First-principles data

A vacancy of Ga next to interstitial H in zinc-blende GaP (space group F-43m) (charge 0, spin 1, about C3v symmetry, nucleus: P with 4 Ga at 2.36 to 2.37 Å, 3.9 Å from the atom with the most spin, mean of 3 alike) was studied in PBEsol on HSE06 geometries (remark: the isotropic part lacks core polarization; in a test radical the isotropic part was over 25% off the all-electron value), where its isotropic ³¹P hyperfine coupling a equals 9.49 MHz and its axial ³¹P hyperfine coupling b (A∥ = a + 2b) equals 6.49 MHz.

N on P's site next to interstitial H in zinc-blende InP (space group F-43m) (charge 0, spin 1/2, about C3v symmetry, nucleus: P with 4 In at 2.55 Å, 2.55 Å from the atom with the most spin, mean of 3 alike) was studied in r2SCAN on HSE06 geometries (remark: the isotropic part lacks core polarization), where its isotropic ³¹P hyperfine coupling a equals 120 MHz and its axial ³¹P hyperfine coupling b (A∥ = a + 2b) equals 17.8 MHz.